At the v2-sregTM level, MgHf2S4 [C2/m, no. 12] shows an electronic density of states near the Fermi level (within about 0.2 eV) of 0.391 states/eV per atom.

According to PBEsol, the (001) Nb6Mn5Ru surface [Immm, no. 71] (d_slab = 6.5 Å) has an electronic density of states near the Fermi level (within about 0.2 eV) of 0.976 states/eV per atom, an electron spin polarization in an energy window around E_F of -45.87 % and a highest spin moment of any atom of 1.919 Bohr magnetons.